Calculated properties

GGA-PBE predicts that CaNiC2 (Cc, no. 9) has a magnetization M of 0.00 Bohr magnetons per atom.
HSE predicts that Cs2AgRhI6 (Fm-3m, no. 225) has a computed minimum vertical gap between the valence and conduction bands of 0.67 eV.
r²SCAN gives Ca2PbMoO6 (Cmcm, no. 63) a magnetization M of 0.00 Bohr magnetons per atom.
r²SCAN gives RhTl (P63/mmc, no. 194) a bulk elastic modulus of 101 GPa.
r²SCAN gives LaRhZn2 (Pnma, no. 62) a G-modulus of 29 GPa and a Young's modulus E of 79 GPa.
r²SCAN gives W3P (I-42m, no. 121) a volume per atom of 14.5 Å3/atom.
r2SCAN+U gives AgCr(SO4)2 (C2/m, no. 12) a maximum local magnetic moment of 2.43 μ_B, a saturation magnetic polarisation Js of 0.00 T and an energetic preference for ferromagnetism over the lowest-lying alternative ordering of -3 meV per magnetic atom.
HSE gives BaMgBeF6 (F-43m) a computed electronic band gap of 9.94 eV.
r2SCAN+rVV10 gives anti-CdCl2-type Cs2O a bulk elastic modulus of 15 GPa.
r2SCAN+rVV10 predicts that Li2CuN (P-3m1) has an E_form of -0.35 eV/atom.
r2SCAN+U gives KNiInF6 (P312) (remark: the magnetic order is undecided) a maximum local magnetic moment of 1.75 μ_B, a saturation magnetic polarisation Js of 0.16 T and an energetic preference for ferromagnetism over the lowest-lying alternative ordering of 0.0 meV per magnetic atom.
r²SCAN predicts that CaRh2SiB (Cmcm, no. 63) has a mass density of 6.07 g/cm^3, a cohesive energy of 5.49 eV/atom and an electronic DOS g(EF) of 0.363 per eV per atom.
r2SCAN+rVV10 gives AsSeI (P3m1, no. 156) (remark: without LO-TO splitting) a maximum zone-center phonon frequency (no LO-TO splitting) of 238 cm^-1.
GGA-PBE gives CrB-type MnB a computed electronic band gap of 0.00 eV. In experiments on MnB (Pnma), the band gap is 0 eV (a metal, no gap).
HSE gives Hf(SO4)(TeO3) (P3, no. 143) a computed electronic band gap of 6.26 eV.
r2SCAN+rVV10 predicts that Y2FeBr2 (P21/m) has a mass density of 4.87 g/cm^3, a cohesive energy of 4.41 eV/atom and an electronic DOS g(EF) of 0.397 per eV per atom.